Simulation summary

1. HfGeN<sub>2</sub>O(010) surface [Cc, No. 9], 6.2 Å thick: hybrid DFT (HSE06) (remark: doubtful: the cells may differ in a second way, such as a distortion that only some of them made, so their differences needn't come from the stated change) calculated smallest direct gap 3.158 eV